DFT results

Formula; Case; Method; Remark; Result
a-Al2O3 with a surface OH coverage of 7.2 per nm²; reaction O-H* + AlMe3 → O-AlMe2* + CH4 (AlMe3 = trimethylaluminium), 1.11 nm² periodic slab model; rev-vdW-DF2//r2SCAN+rVV10; "r2SCAN+rVV10 missed its lab check on barriers; a lower path may exist; includes a surface proton's move; one patch of a glass that a learned potential made; the slab has a lower form"; activation barrier from the adsorbed state 0.29 eV
Si(100)-(2×1), with one H on each dimer atom; "etch step (*Si)SiF3 + H2O(g) → *SiH + SiF3(OH)(g) (H2O breaking the last Si-Si back bond; once the site has reacted with 2 HF), 1.18 nm² cell"; RPBE//r2SCAN+rVV10; r2SCAN+rVV10 missed its lab check on barriers; "activation energy from the adsorbed state 1.65 eV; apparent activation barrier relative to the separated reactants 1.72 eV; Ea,rev (from the adsorbed products) 2.96 eV; overall barrier including desorption (largest rise from any state to a later one) 1.72 eV"